DFT results

## rhombohedral Mg2PI in R3m
DFT-LDA results
remark: doubtful
hole mass (harmonic mean over directions): 0.413 m_e

## hexagonal LaH2F in P6/mmm
DFT-LDA results
remark: doubtful
hole mass (harmonic mean over directions): 0.172 m_e

## Sc2AlN3 in C2/m, -1.5% uniaxial strain along [100]
DFT (PBE) results
hole mass (harmonic mean over directions): 0.424 m_e

## Cd4Mg3ZnTe8 in I-4m2, at 0.5 GPa
mBJ results
hole mass (harmonic mean over directions): 0.386 m_e

## CaSnPbCl6 in P312, +2.4% biaxial strain in the (0001) plane, other dimensions held
revTPSS results
hole mass (harmonic mean over directions): 0.953 m_e

## tetragonal AlIn5P6 in P-4m2, under uniaxial strain of +2.4% in the [001] direction
DFT (PBE) results
hole mass (harmonic mean over directions): 0.139 m_e
energy relative to the unstrained cell: 2.775 meV/atom
uniaxial stress, positive in tension: 1.495 GPa

## Ge2Si in I-4m2
DFT (PBEsol) results
hole mass (harmonic mean over directions): 0.108 m_e

## Sb2OTe2, sheet, +0.75% in-plane biaxial strain
DFT (PBE) results
hole mass (harmonic mean over directions): 0.479 m_e
energy relative to the unstrained cell: 0.593 meV/atom
mean in-plane stress, positive in tension: 0.289 N/m